Simulation summary

Crystal  Symmetry  Case  Functional  Remark  Result
Sc2PBi  R3m  neutral Sc vacancy (site 1 of 2), 28-atom cell, from the pure elements  N12  doubtful: it includes the strain energy of another functional's geometry  formation energy 3.1 eV
Y₂Ag₂S₂TeSe  #1  -  HSE06 hybrid DFT  doubtful: it includes the strain energy of another functional's geometry  energy of mixing from YAgSSe and YAgSTe in the P21 structure 5.450 meV/atom